formula  space group  system  functional  remark  work function [eV]
(001)-oriented AlGa$_5$Mg$_6$ surface  Immm  thickness t = 12.8 Å  HSE06  -  3.84
(101)-oriented FePt$_4$Zn surface  P4/mmm  thickness t = 10.6 Å  HSE06  -  4.74
(110)-oriented K$_2$Pd$_3$Te$_4$ surface  Fmmm  thickness t = 11.4 Å  HISS  -  4.50
AsCa$_2$PSn$_2$  -  (110)-oriented slab, t ≈ 12 Å, outermost Ca atoms replaced with Sr  PBEsol  -  3.61
calcium ferrate(IV)  Pnma  (100) face, thickness t = 10.5 Å  PBEsol  -  5.46
LaScNi2Ga2  P-3m1  (10-10) surface, 7.4 Å film  r2SCAN  doubtful: the cells may differ in a second way, such as a distortion that only some of them made, so their differences needn't come from the stated change  3.11
(001)-oriented Ga$_2$Ge$_4$Ir$_4$Sr surface  I$\bar{4}$2m  thickness t = 13.4 Å  OFR2  -  4.61
(100)-oriented AlNi$_4$ surface  Imma  thickness t = 7.6 Å  PBEsol  -  4.91
(100)-oriented InPd$_2$Th$_2$ surface  P4/mbm  thickness t = 3.9 Å  BEEF-vdW  -  3.42
V8Ni  I4/mmm  (100) surface, 17.4 Å film  HSE06  doubtful: the cells may be in different spin or electronic states, so their differences needn't come from the stated change  3.88
(010)-oriented BiIrSe surface  P2$_1$/c  thickness t = 9.5 Å  BEEF-vdW  -  4.72
CaPd$_2$Sn  -  (001)-oriented slab, ≈11-Å-thick layer with the outermost Ca substituted by Sr, indices in the ordered crystal's lattice basis  LDA  -  2.67
TaNbCrRu  -  (110) film, about 11 Å thick  r2SCAN  -  4.59
(110)-oriented AlAuTi surface  I4mm  thickness t = 8.3 Å  HSE06  -  4.39
(010)-oriented Ge$_2$NiPd surface  P2$_1$/m  thickness t = 7.0 Å  LDA  -  4.78
Ti4CN3  P2/c  (010) surface, 12.0 Å film  PBEsol  -  3.14
TaMoSe4  -  Sb substituting for Se (next to 3 Ta) in a sheet, 1 in 24  r2SCAN+SOC  -  5.34
(100)-oriented B$_2$Mn$_2$Y surface  I4/mmm  thickness t = 6.9 Å  rVV10  -  4.13
(100)-oriented Bi$_2$HgSn$_2$ surface  P$\bar{1}$  thickness t = 17.6 Å  LDA  -  4.32
W4Rh5Zn  P4/mmm  (110) surface, 7.8 Å film  HSE06  -  4.66
(0001)-oriented Sn$_2$V surface  P6$_4$22  thickness t = 9.7 Å  PBEsol  doubtful  4.20
(0001)-oriented Pu$_2$Rh$_9$Ta surface  P$\bar{3}$m1  thickness t = 20.4 Å  PBEsol  -  4.06
(110)-oriented LiRhSnZr surface  F$\bar{4}$3m  thickness t = 9.0 Å  N12  -  2.83
(100)-oriented AlAu$_2$CaGa surface  P4/nmm  thickness t = 8.6 Å  r2SCAN+SOC  -  4.00
(10$\bar{1}$1)-oriented Mo$_3$Nb$_2$ surface  R$\bar{3}$m  thickness t = 11.2 Å  LDA  -  3.70
(100)-oriented Rh$_5$Ti surface  Cmmm  thickness t = 5.7 Å  vdW-DF3-opt1  -  4.95
NiAgSe3  C2/m  (010) surface, 17.3 Å film  PBEsol  -  5.10
(010)-oriented Al$_3$La$_3$Si surface  Imm2  thickness t = 8.8 Å  PBEsol  -  3.34
(110)-oriented Ga$_4$RhSc$_5$ surface  P4/mmm  thickness t = 7.0 Å  r2SCAN  -  3.98
(100)-oriented BiLaY surface  P4/nmm  thickness t = 6.9 Å  r2SCAN+SOC  -  3.12
(0001)-oriented Mo$_4$Ta$_3$ surface  R$\bar{3}$m  thickness t = 6.5 Å  SCAN+rVV10  -  3.85
Ti2Nb  I4/mmm  (001) surface, 13.1 Å film  r2SCAN  -  3.34